LAK on r2SCAN geometries run on amorphous Ga-Zn oxide (Ga:Zn = 1:5), Zn atom (neighbours O at 1.94, 1.95 and 2.01 Å; nearest metal Zn at 2.97 Å; 1.95 Å from the defect) at an O vacancy (charge +1; the missing O was bonded to 1 Ga and 2 Zn; nearest metals Ga at 1.8 Å, Zn at 2.0 Å, Zn at 2.7 Å, Zn at 2.8 Å and Zn at 2.8 Å) (remark: a learned potential made the glass; this form is never the stable one in HSE06) finished: net s spin on the atom (in its PAW sphere) = 0.012 electrons, net p spin on the atom (in its PAW sphere) = 0.024 electrons, net d spin on the atom (in its PAW sphere) = 0.015 electrons
r2SCAN run on a-In–Ga–Zn–O with cation ratio In:Ga:Zn = 1:2:1, Ga atom (neighbours O at 1.83, 1.86 and 1.87 Å; nearest metal Zn at 2.91 Å; 1.9 Å from the defect) with the most spin in its sphere at an O vacancy (charge +1; the missing O was bonded to 2 Ga and 1 Zn; nearest metals Zn at 1.8 Å, Ga at 1.9 Å, Ga at 2.3 Å, Ga at 2.9 Å and Ga at 3.6 Å) (remark: a learned potential made the glass; this form is never the stable one in HSE06) finished: net s spin on the atom (in its PAW sphere) = 0.101 electrons, net p spin on the atom (in its PAW sphere) = 0.109 electrons, net d spin on the atom (in its PAW sphere) = 0.008 electrons
LAK on r2SCAN geometries run on amorphous oxide of In and Ga in the atomic ratio 2:1, Ga atom (neighbours O at 1.86, 1.86, 1.86 and 2.15 Å; nearest metal Ga at 2.88 Å; 1.82 Å from the defect) at an O vacancy (charge +1; the missing O was bonded to 2 In and 2 Ga; nearest metals Ga at 1.8 Å, Ga at 1.9 Å, In at 2.6 Å, In at 2.9 Å and Ga at 3.4 Å) (remark: a learned potential made the glass; this form is never the stable one in HSE06) finished: net s spin on the atom (in its PAW sphere) = 0.016 electrons, net p spin on the atom (in its PAW sphere) = 0.032 electrons, net d spin on the atom (in its PAW sphere) = 0.012 electrons
r2SCAN run on a-In–Ga–Zn–O with cation ratio In:Ga:Zn = 4:2:3, In atom (neighbours O at 2.05, 2.12, 2.12, 2.15, 2.19 and 2.61 Å; nearest metal Zn at 3.12 Å; 4.78 Å from the defect) at an O vacancy (charge +1; the missing O was bonded to 2 In and 1 Zn; nearest metals In at 2.0 Å, Zn at 2.1 Å, In at 2.2 Å, Ga at 3.5 Å and In at 3.5 Å) (remark: a learned potential made the glass; it may ionize in a larger cell; this form is never the stable one in HSE06) finished: net s spin on the atom (in its PAW sphere) = 0.003 electrons, net p spin on the atom (in its PAW sphere) = 0.001 electrons, net d spin on the atom (in its PAW sphere) = 0.000 electrons
LAK on r2SCAN geometries run on a-In–Ga–Zn–O with cation ratio In:Ga:Zn = 1:1:4, Zn atom (neighbours O at 1.93, 1.93 and 2.04 Å; nearest metal Zn at 2.95 Å; 1.99 Å from the defect) at an O vacancy (charge +1; the missing O was bonded to 2 In and 2 Zn; nearest metals In at 1.7 Å, Zn at 2.0 Å, Zn at 2.3 Å, Ga at 3.0 Å and In at 3.1 Å) (remark: a learned potential made the glass; this form is never the stable one in HSE06) finished: net s spin on the atom (in its PAW sphere) = 0.013 electrons, net p spin on the atom (in its PAW sphere) = 0.021 electrons, net d spin on the atom (in its PAW sphere) = 0.015 electrons
LAK on r2SCAN geometries run on a-In–Ga–Zn–O with cation ratio In:Ga:Zn = 2:3:1, In atom (neighbours O at 2.04, 2.04, 2.05 and 2.07 Å; nearest metal Zn at 3.21 Å; 3.02 Å from the defect) at an O vacancy (charge +1; the missing O was bonded to 2 In and 1 Ga; nearest metals In at 2.3 Å, In at 2.4 Å, Ga at 2.9 Å, In at 3.0 Å and Zn at 3.4 Å) (remark: a learned potential made the glass; it may ionize in a larger cell; this form is never the stable one in HSE06) finished: net s spin on the atom (in its PAW sphere) = 0.005 electrons, net p spin on the atom (in its PAW sphere) = -0.001 electrons, net d spin on the atom (in its PAW sphere) = 0.000 electrons
LAK on r2SCAN geometries run on Ga2O3 in the amorphous phase, H atom (neighbours Ga at 1.77 Å (which has 4 O); nearest O at 1.86 and 2.54 Å) at interstitial H (charge 0; as H on metal; nearest metals Ga at 1.8 Å, Ga at 2.3 Å, Ga at 2.7 Å, Ga at 3.0 Å and Ga at 3.0 Å) (remark: a learned potential made the glass; this form is never the stable one in HSE06) finished: net s spin on the atom (in its PAW sphere) = 0.235 electrons
LAK on r2SCAN geometries run on amorphous oxide of Ga and Zn in the atomic ratio 1:1, Zn atom (neighbours O at 1.96, 1.97, 1.98 and 2.01 Å; nearest metal Zn at 2.75 Å; 4.77 Å from the defect) at an O vacancy (charge +1; the missing O was bonded to 2 Ga and 2 Zn; nearest metals Ga at 1.8 Å, Ga at 1.8 Å, Zn at 2.3 Å, Zn at 2.4 Å and Zn at 3.5 Å) (remark: a learned potential made the glass; this form is never the stable one in HSE06) finished: net s spin on the atom (in its PAW sphere) = 0.003 electrons, net p spin on the atom (in its PAW sphere) = 0.002 electrons, net d spin on the atom (in its PAW sphere) = 0.001 electrons
LAK on r2SCAN geometries run on amorphous oxide of In and Zn in the atomic ratio 1:5, Zn atom (neighbours O at 1.86, 1.93, 2.00 and 2.06 Å; nearest metal In at 2.93 Å; 4.37 Å from the defect) at interstitial H (charge 0; as H on metal; nearest metals Zn at 1.7 Å, Zn at 1.7 Å, In at 2.8 Å, Zn at 3.0 Å and In at 3.0 Å) (remark: a learned potential made the glass; the structure isn't a minimum in HSE06; this form is never the stable one in HSE06) finished: net s spin on the atom (in its PAW sphere) = -0.008 electrons, net p spin on the atom (in its PAW sphere) = -0.004 electrons, net d spin on the atom (in its PAW sphere) = 0.071 electrons
r2SCAN run on amorphous oxide of Ga and Zn in the atomic ratio 2:1, Ga atom (neighbours O at 1.85, 1.86, 1.99, 2.02 and 2.05 Å; nearest metal Ga at 2.72 Å; 2.43 Å from the defect) at an O vacancy (charge +1; the missing O was bonded to 2 Ga and 1 Zn; nearest metals Ga at 1.9 Å, Zn at 2.3 Å, Ga at 2.4 Å, Ga at 2.9 Å and Ga at 3.3 Å) (remark: a learned potential made the glass; this form is never the stable one in HSE06) finished: net s spin on the atom (in its PAW sphere) = 0.003 electrons, net p spin on the atom (in its PAW sphere) = 0.003 electrons, net d spin on the atom (in its PAW sphere) = 0.002 electrons
r2SCAN run on a-In–Ga–Zn–O with cation ratio In:Ga:Zn = 1:3:6, Ga atom (neighbours O at 1.81, 1.84 and 1.90 Å; nearest metal Ga at 2.73 Å; 1.64 Å from the defect) with the most spin in its sphere at an O vacancy (charge +1; the missing O was bonded to 2 Ga and 1 Zn; nearest metals Ga at 1.6 Å, Ga at 1.8 Å, Zn at 2.5 Å, Ga at 3.4 Å and Zn at 3.5 Å) (remark: a learned potential made the glass; this form is never the stable one in HSE06) finished: net s spin on the atom (in its PAW sphere) = 0.050 electrons, net p spin on the atom (in its PAW sphere) = 0.088 electrons, net d spin on the atom (in its PAW sphere) = 0.013 electrons
HSE06 on r2SCAN geometries run on a-In–Ga–Zn–O with cation ratio In:Ga:Zn = 1:4:1, In atom (neighbours O at 2.11, 2.11, 2.13, 2.16, 2.30 and 2.33 Å; nearest metal Ga at 3.03 Å; 3.62 Å from the defect) at an O vacancy (charge +1; the missing O was bonded to 2 Ga and 1 Zn; nearest metals Zn at 1.8 Å, Ga at 1.8 Å, Ga at 2.3 Å, Zn at 3.5 Å and In at 3.6 Å) (remark: a learned potential made the glass; this form is never the stable one in HSE06) finished: net s spin on the atom (in its PAW sphere) = 0.001 electrons, net p spin on the atom (in its PAW sphere) = 0.000 electrons, net d spin on the atom (in its PAW sphere) = 0.000 electrons
HSE06 on r2SCAN geometries run on InGaZnO4 in the amorphous phase, O atom (neighbours Ga at 1.86 Å (which has 4 O), Zn at 1.98 Å (4 O), Zn at 2.01 Å (3 O); 3.25 Å from the defect) at an O vacancy (charge +1; the missing O was bonded to 2 Ga and 2 Zn; nearest metals Ga at 1.6 Å, Zn at 1.9 Å, Zn at 2.4 Å, Ga at 2.4 Å and Zn at 3.5 Å) (remark: a learned potential made the glass; this form is never the stable one in HSE06) finished: net s spin on the atom (in its PAW sphere) = 0.005 electrons, net p spin on the atom (in its PAW sphere) = 0.045 electrons
r2SCAN run on amorphous Ga-Zn oxide (Ga:Zn = 1:2), O atom (neighbours Zn at 1.93 Å (which has 3 O), Zn at 1.93 Å (4 O), Zn at 1.99 Å (4 O), Zn at 2.27 Å (4 O); 2.51 Å from the defect) at interstitial H (charge 0; as H on metal; nearest metals Zn at 1.7 Å, Zn at 1.9 Å, Ga at 2.9 Å, Zn at 3.6 Å and Ga at 3.7 Å) (remark: a learned potential made the glass; the structure isn't a minimum in HSE06; this form is never the stable one in HSE06) finished: net s spin on the atom (in its PAW sphere) = 0.004 electrons, net p spin on the atom (in its PAW sphere) = 0.111 electrons
r2SCAN run on a-In–Ga–Zn–O with cation ratio In:Ga:Zn = 3:2:1, In atom (neighbours O at 2.09, 2.09, 2.12, 2.20 and 2.47 Å; nearest metal Ga at 3.07 Å; 2.7 Å from the defect) at an O vacancy (charge +1; the missing O was bonded to 3 In and 1 Ga; nearest metals In at 1.6 Å, Ga at 2.0 Å, In at 2.5 Å, In at 2.7 Å and Zn at 3.3 Å) (remark: a learned potential made the glass; it may ionize in a larger cell; this form is never the stable one in HSE06) finished: net s spin on the atom (in its PAW sphere) = 0.007 electrons, net p spin on the atom (in its PAW sphere) = 0.000 electrons, net d spin on the atom (in its PAW sphere) = 0.000 electrons
r2SCAN run on amorphous oxide of Ga and Zn in the atomic ratio 5:1, Ga atom (neighbours O at 1.86, 1.88, 1.96 and 2.00 Å; H at 1.78 Å; nearest metal Ga at 3.00 Å; 1.78 Å from the defect) at an O vacancy holding one H (charge 0; as H on metal; the missing O was bonded to 3 Ga; nearest metals Ga at 1.6 Å, Ga at 1.8 Å, Ga at 2.0 Å, Ga at 3.5 Å and Ga at 3.5 Å) (remark: a learned potential made the glass; the structure isn't a minimum in HSE06; this form is never the stable one in HSE06) finished: net s spin on the atom (in its PAW sphere) = 0.017 electrons, net p spin on the atom (in its PAW sphere) = 0.025 electrons, net d spin on the atom (in its PAW sphere) = 0.008 electrons
LAK on r2SCAN geometries run on a-In–Ga–Zn–O with cation ratio In:Ga:Zn = 1:1:2, Zn atom (neighbours O at 1.84, 1.92 and 1.95 Å; nearest metal In at 2.89 Å; 2.16 Å from the defect) at an O vacancy (charge +1; the missing O was bonded to 1 In, 1 Ga and 2 Zn; nearest metals Ga at 1.7 Å, Zn at 2.2 Å, In at 2.4 Å, Zn at 2.9 Å and Ga at 3.2 Å) (remark: a learned potential made the glass; this form is never the stable one in HSE06) finished: net s spin on the atom (in its PAW sphere) = 0.004 electrons, net p spin on the atom (in its PAW sphere) = 0.017 electrons, net d spin on the atom (in its PAW sphere) = 0.015 electrons
LAK on r2SCAN geometries run on amorphous In2O3, O atom (neighbours In at 2.20 Å (which has 5 O), In at 2.21 Å (4 O), In at 2.24 Å (5 O), In at 2.27 Å (5 O); 2.66 Å from the defect) at an O vacancy (charge +1; the missing O was bonded to 4 In; nearest metals In at 2.0 Å, In at 2.3 Å, In at 2.4 Å, In at 2.8 Å and In at 4.0 Å) (remark: a learned potential made the glass; it may ionize in a larger cell; this form is never the stable one in HSE06) finished: net s spin on the atom (in its PAW sphere) = 0.008 electrons, net p spin on the atom (in its PAW sphere) = 0.055 electrons
HSE06 on r2SCAN geometries run on a-In–Ga–Zn–O with cation ratio In:Ga:Zn = 2:1:3, In atom (neighbours O at 2.08, 2.10, 2.14, 2.19 and 2.20 Å; nearest metal In at 3.13 Å; 2.27 Å from the defect) at an O vacancy (charge +1; the missing O was bonded to 2 In and 1 Zn; nearest metals In at 2.1 Å, In at 2.3 Å, Zn at 2.3 Å, In at 3.0 Å and In at 3.2 Å) (remark: a learned potential made the glass; this form is never the stable one in HSE06) finished: net s spin on the atom (in its PAW sphere) = 0.003 electrons, net p spin on the atom (in its PAW sphere) = 0.004 electrons, net d spin on the atom (in its PAW sphere) = 0.004 electrons
LAK on r2SCAN geometries run on amorphous In-Zn oxide (In:Zn = 2:1), In atom (neighbours O at 2.12, 2.14, 2.14, 2.14 and 2.18 Å; nearest metal Zn at 3.18 Å; 4.81 Å from the defect) at an O vacancy holding one H (charge 0; as H on metal; the missing O was bonded to 2 In and 1 Zn; nearest metals In at 2.0 Å, In at 2.0 Å, Zn at 3.0 Å, Zn at 3.3 Å and In at 3.7 Å) (remark: a learned potential made the glass; it may ionize in a larger cell; this form is never the stable one in HSE06) finished: net s spin on the atom (in its PAW sphere) = 0.002 electrons, net p spin on the atom (in its PAW sphere) = 0.000 electrons, net d spin on the atom (in its PAW sphere) = 0.000 electrons
LAK on r2SCAN geometries run on amorphous In-Ga oxide (In:Ga = 1:5), In atom (neighbours O at 2.09, 2.12, 2.16, 2.19 and 2.29 Å; nearest metal Ga at 3.05 Å; 5.21 Å from the defect) at an O vacancy holding one H (charge 0; as H on metal; the missing O was bonded to 3 Ga; nearest metals Ga at 1.8 Å, Ga at 2.0 Å, Ga at 2.7 Å, Ga at 3.1 Å and Ga at 3.4 Å) (remark: a learned potential made the glass; this form is never the stable one in HSE06) finished: net s spin on the atom (in its PAW sphere) = 0.002 electrons, net p spin on the atom (in its PAW sphere) = -0.001 electrons, net d spin on the atom (in its PAW sphere) = 0.000 electrons
r2SCAN run on amorphous oxide of In and Ga in the atomic ratio 1:1, O atom (neighbours Ga at 1.86 Å (which has 4 O), Ga at 1.93 Å (4 O), In at 2.15 Å (5 O); 2.95 Å from the defect) at an O vacancy holding one H (charge 0; as H on metal; the missing O was bonded to 1 In and 2 Ga; nearest metals In at 1.6 Å, Ga at 2.0 Å, Ga at 2.7 Å, Ga at 3.5 Å and In at 3.7 Å) (remark: a learned potential made the glass; this form is never the stable one in HSE06) finished: net s spin on the atom (in its PAW sphere) = 0.005 electrons, net p spin on the atom (in its PAW sphere) = 0.056 electrons
HSE06 on r2SCAN geometries run on a-In–Ga–Zn–O with cation ratio In:Ga:Zn = 3:1:2, In atom (neighbours O at 2.04, 2.07, 2.07, 2.19 and 2.39 Å; nearest metal Ga at 2.89 Å; 4.41 Å from the defect) at an O vacancy holding two H (charge +1; as two H on metals; the missing O was bonded to 2 In, 1 Ga and 1 Zn; nearest metals In at 2.1 Å, In at 2.1 Å, Ga at 2.3 Å, Zn at 2.8 Å and Ga at 3.3 Å) (remark: a learned potential made the glass; this form is never the stable one in HSE06) finished: net s spin on the atom (in its PAW sphere) = 0.002 electrons, net p spin on the atom (in its PAW sphere) = 0.004 electrons, net d spin on the atom (in its PAW sphere) = 0.001 electrons
r2SCAN run on amorphous In-Ga-Zn oxide (In:Ga:Zn = 5:1:6), O atom (neighbours Zn at 1.95 Å (which has 4 O), In at 2.10 Å (4 O), In at 2.14 Å (5 O); 2.85 Å from the defect) at an O vacancy (charge +1; the missing O was bonded to 3 In and 1 Zn; nearest metals Zn at 1.8 Å, In at 2.3 Å, In at 2.5 Å, In at 2.8 Å and In at 2.9 Å) (remark: a learned potential made the glass; it may ionize in a larger cell; this form is never the stable one in HSE06) finished: net s spin on the atom (in its PAW sphere) = 0.007 electrons, net p spin on the atom (in its PAW sphere) = 0.058 electrons